Calculated properties

SevenNet-0 (machine-learned potential) run on Y2Cu6Al (P-3m1), Sc substituting for Y, 1 in 6 finished: substitution energy = 0.0 eV
MACE-MPA-0 (machine-learned potential) run on TiCoGe (P31m), ruthenium at the germanium position (next to 3 Co and 6 Ti), substitution level 1/9 (remark: doubtful) finished: substitution energy = 1.7 eV
SevenNet-0 (machine-learned potential) run on SrPd3CuB (P6/mmm), indium at the palladium position, substitution level 1/18 finished: substitution energy = 0.8 eV
DFT (LDA) run on WAlO4 (C2/m), Sb substituting for W, 1 in 6 (remark: doubtful: it includes the strain energy of another functional's geometry) finished: substitution energy = 2.8 eV
DFT-r2SCAN run on La3CuSnS7 (P6_3), zinc at the copper position, substitution level 1/4 finished: substitution energy = 0.6 eV
DFT-HSE06 run on La2C2N4O (C2/c), bromine at the oxygen position, substitution level 1/6 finished: substitution energy = 5.6 eV
DFT-r2SCAN run on CrGa2AlO6 (R3), Ni substituting for Cr, 1 in 4 finished: substitution energy = 3.8 eV
PET-OMat-S (machine-learned potential) run on Ru2CoCu4Al (R3m), tin at the aluminum position, substitution level 1/4 finished: substitution energy = 1.1 eV
DFT-PBEsol run on Sn3PO4F3 (P1), S substituting for O (1-fold site), 1 in 12 finished: substitution energy = 3.0 eV
r2SCAN+D4+SOC run on Hg3As2Cl2 (P-1), selenium at the chlorine position, substitution level 1/10 (remark: doubtful: it includes the strain energy of another functional's geometry) finished: substitution energy = 1.4 eV
SevenNet-0 (machine-learned potential) run on pyrite-type SnO2 (Pa-3), tellurium at the tin position, substitution level 1/8 finished: substitution energy = 2.4 eV
vdW-DF-C09 run on Ta2Cr2O11 (R-3m), sulfur at the oxygen position (site 3 of 3), substitution level 1/22 (remark: doubtful: it includes the strain energy of another functional's geometry) finished: substitution energy = 2.3 eV
DFT-PBEsol run on InAlPSb (R3m), germanium at the indium position (next to 4 Sb), substitution level 1/8 finished: substitution energy = 0.2 eV
DFT-HSE06 run on Pd3Se8 (R-3), Cu substituting for Pd, 1 in 9 (remark: doubtful: it includes the strain energy of another functional's geometry) finished: substitution energy = 0.5 eV
DFT (LDA) run on Li2CoSnS4 (Pc), Na substituting for Li (site 2 of 2), 1 in 8 (remark: doubtful: it includes the strain energy of another functional's geometry) finished: substitution energy = 0.5 eV
DFT-PBEsol run on Cd5HgSe6 (R3), phosphorus at the selenium position (site 3 of 4), substitution level 1/12 finished: substitution energy = 2.0 eV